{"compound": "Zn6MgO7", "space_group": "Cm, #8", "system": "(001)-plane biaxial strain: +1.5%", "method": "PBE0@PBE", "computed band-gap energy [eV]": 3.26}